Computed values

formula, symmetry, system, functional, remark, result
zinc monoselenide, -, "N–vacancy complex (NSe–VSe), charge -1, atom: Zn with 1 N at 1.91 Å and 2 Se at 2.46 Å, 1.9 Å from the defect", r2SCAN, -, ground-state partial charge on zinc from Bader analysis 0.88 e; shift in the QTAIM atomic charge of Zn from its value in the defect-free crystal 0.07 e
the reaction Rh(CH2CHCH2)3* → Rh(CH2CHCH2)2(CH2CHCH)* + H* on Rh(211) precovered with 7.9 NH per nm², -, 1.78 nm² cell, RPBE//rev-vdW-DF2, "the layer rearranges into a higher form than its reference, and a lower one may exist; the barrier may be too low, as DFT didn't follow the whole path", ETS − E(gas-phase reactant) 2.41 eV
"thermal ALD of Mo5Si3 on Si-terminated Mo5Si3(110) from MoO2Cl2, then Si3H8", -, "doses: 10 Pa for 2 s then 100 Pa for 10 s, with 5 s purges", a mean-field microkinetic model on optB88-vdW//rev-vdW-DF2 (worse than guessing on published processes), "this model missed its lab check; some by-products' volatility is assumed; saturation is unsure, as dense layers rebuild the surface; no growth of Mo5Si3, with solid SiO2 favoured; that may be false, as this functional puts deposition too far uphill", net Mo atom uptake per ALD cycle at 400 °C 0.00 atoms/nm²; net Si atom uptake per ALD cycle at 400 °C 0.00 atoms/nm²
corundum-type gallium sesquioxide, -, "Ga-site B (BGa), charge +4, B relaxed off the site", HSE06, "rough, as an atom is too loosely held to be harmonic", B–O stretching force constant for the nearest O among the neighbors of B and of its initial site 21.2 eV/Å²; spring constant for stretching between boron and the 2nd closest oxygen atom adjacent to it or to its initial position 13.7 eV/Å²; longitudinal spring constant between boron and its 3rd nearest oxygen atom among the neighbors of its relaxed and initial positions 12.2 eV/Å²; B–O bond-stretching force constant (4th closest O atom among the neighbours of B and of its original site) 1.2 eV/Å²; B–Ga stretching force constant for the nearest Ga among the neighbors of B and of its initial site 6.8 eV/Å²; B–O stretching force constant for the 5th to 6th nearest O among the neighbors of B and of its initial site 1.3 eV/Å²
bare (111) face of Cu2O, -, "C atom (in C4H10AlO; bonded to H, O and 2 C) of reacted AlMe2(OiPr) (split into C4H10AlO (on Cu and O) and CH3 (on O)), coverage 0.81 per nm²", PBEsol ΔSCF on r2SCAN+rVV10 geometries, "its lab check passed, but had no case like this; another termination may be more stable; the surface is metastable, as it has a lower form; includes a rearrangement of the slab; other products may be lower", "C 1s core ionization energy (relative to the vacuum level of the surface with no adsorbate, calibrated using one experimental peak) 291.79 eV"
the reaction SiH2(CH3)2* → SiH(CH3)2* + H* on W(110), -, -, rev-vdW-DF2, not checked against measurements, ΔEr (each adsorbed species calculated separately) -0.24 eV
interstitial F atom beneath the Mo(111) surface, -, "1.9 F atoms/nm², most stable site up to 2.15 Å deep", RPBE on rescaled rev-vdW-DF2 geometries, the same calculation in rev-vdW-DF2 missed its lab check on pure metals, absorption energy E_abs of F referenced to HF(g) − 1/2 H2(g) (negative when exothermic) 3.87 eV; ΔE relative to on-surface F 5.14 eV
reaction Ru(acac)* → Ru* + acac* on Al/Ru-terminated RuAl(110), -, acac: acetylacetonate, r2SCAN+rVV10//rev-vdW-DF2, the same calculation in rev-vdW-DF2 missed its lab check; the slab's lower magnetic state isn't used, "ETS − EIS, with the adsorbed reactant as initial state 0.59 eV"
α-AlF3(01-12) at its sixfold site, -, "reaction Al(NH3)* + 3 F* → Al vacancy + AlF3(NH3)(g) at a top Al atom (originally bonded to 6 F), 1.92 nm² cell", r2SCAN+rVV10, not checked against measurements; a state may be metastable, desorption energy of the etching product 5.78 eV
N_Si + H near the HfO2/Si(001) interface, -, "8.2 Å into the Si from interface 2, the lower (001) face of Si against HfO2", HSE06, one site in one model, "net spin moment, q = +1 1 Bohr magnetons; largest Hirshfeld-projected spin on any one atom, an Si atom, charge state +1 0.44 Bohr magnetons"
hydrogen-covered GaN(0001), -, "reaction N2H4(g) + H* → N2H3* + H2(g) (exchange with a surface group; the molecule's H atom bonds to the surface group's H atom, and the rest of the molecule stays on the surface) at a surface Ga atom, H on three top atoms in four, 1.05 nm² cell", r2SCAN+rVV10, not checked against measurements, activation energy from an intermediate 1.79 eV; relative energy of the transition state (zero = separated reactants) -0.57 eV; barrier for the back reaction out of an intermediate 1.21 eV
ordered Hf0.5Zr0.5O2, Pc, "W–vacancy complex (WHf–VZr), polar orthorhombic phase, Hf and Zr in alternate (001) planes, charge -1, spin 1/2, about C1 symmetry, nucleus: O with 1 Hf at 2.12 Å, 1 Zr at 2.13 Å and 1 O at 2.22 Å, with the most spin", DD-PBE0 on HSE06 geometries, this charge is never the stable one, ¹⁷O isotropic hyperfine coupling constant -41.9 MHz; anisotropic ¹⁷O hyperfine coupling constant b (A∥ = a + 2b) -122 MHz; e²qQ/h for ¹⁷O -13.4 MHz; net spin within the atom's Voronoi cell 0.804 electrons
the gas-phase abstraction MoH2(EtCp)2 + H → MoH2(cyclo[C(CH2CH2)CHCHCHCH])(EtCp) + H2, -, -, ωB97X-D3(BJ), -, "C–H interatomic distance for the bond that reacts in the first reactant 1.10 angstrom; Mayer's bond order for the reacting carbon-hydrogen bond in the first-listed reactant 0.97; q(Mo) (Hirshfeld, reactant 1) 0.35 e; Hirshfeld charge of the reaction-site C atom in the first reactant -0.12 e"
GaSb (F-43m) with Mg replacing 1.56% of the Ga atoms (2.7×10²⁰ cm⁻³), -, "periodic array of neutral dopants, at the undoped r2SCAN+rVV10 lattice, no spin-orbit coupling", TASK on r2SCAN geometries, not checked against measurements, number of valence-band holes per acceptor 1
an O vacancy with added NH near the interface of amorphous HfO2 on amorphous In2O3, -, 2.0 Å into the amorphous HfO2 from interface 1, r2SCAN, one site in one model; shallow levels aren't counted; the passivant doesn't stay bonded at the defect; the defect moves or rebonds away from this site; a nearby site is lower; a lower state of another sort isn't counted; includes a wider rearrangement of the stack; a more oxidized form may be more stable, lowest-formation-energy charge state with the Fermi level at the valence band edge of amorphous In2O3 6 e
Al3Ru2, I4/mmm, "Sc diffusing by the vacancy mechanism, on Al's site, paired with a vacancy of Al", r2SCAN, -, "Q_Bader(Sc), lowest-energy state 1.46 e; magnetic moment of Sc in the lowest-energy state 0 Bohr magnetons; defect-induced volume change upon relaxation, lowest-energy state -0.3 Å^3; minimum Sc-Ru distance in the ground state 2.58 angstrom; minimum Sc-Al distance in the ground state 2.74 angstrom"